First-principles data

crystal & space group & case & functional & remark & result \\
\hline
tetragonal B$_{2}$PAs & I$\bar{4}$2d, No. 122 & +1.6% biaxial strain in the (100) plane & PET-OMAD-S (machine-learned potential) & - & energy relative to the unstrained cell 5.977 meV/atom; mean in-plane stress, positive in tension 4.572 GPa \\
orthorhombic B$_{2}$NP & Pmc2$_{1}$, No. 26 & -3.6% biaxial strain in the (100) plane, other dimensions held & PET-OMAD-S (machine-learned potential) & - & energy relative to the unstrained cell 49.11 meV/atom; mean in-plane stress, positive in tension -27.11 GPa \\
orthorhombic CdZn$_{7}$Se$_{2}$Te$_{6}$ & Pmm2, No. 25 & +1.6% biaxial strain in the (010) plane, other dimensions held & PBEsol & - & energy relative to the unstrained cell 5.068 meV/atom; mean in-plane stress, positive in tension 1.804 GPa \\
YAlO3 & P3m1 & -2% biaxial strain in the (0001) plane & GAM & - & energy relative to the unstrained cell 10.57 meV/atom; mean in-plane stress, positive in tension -6.403 GPa \\
omega-phase titanium & - & -1.5% uniaxial strain along [0001] & MEAM (force field) & - & energy relative to the unstrained cell 2.328 meV/atom; uniaxial stress, positive in tension -2.829 GPa \\
L12 PtCu$_{3}$ & - & +1.2% biaxial strain in the (001) plane & MEAM (force field) & - & energy relative to the unstrained cell 1.443 meV/atom; mean in-plane stress, positive in tension 1.480 GPa \\
tetragonal Y$_{8}$Si$_{5}$C & I$\bar{4}$, No. 82 & -1.2% biaxial strain in the (001) plane & PET-OMat-S (machine-learned potential) & - & energy relative to the unstrained cell 3.594 meV/atom; mean in-plane stress, positive in tension -2.140 GPa \\
CaAgZnSi2 & I-4m2 & +3% biaxial strain in the (001) plane & PBEsol & doubtful & energy relative to the unstrained cell 13.96 meV/atom \\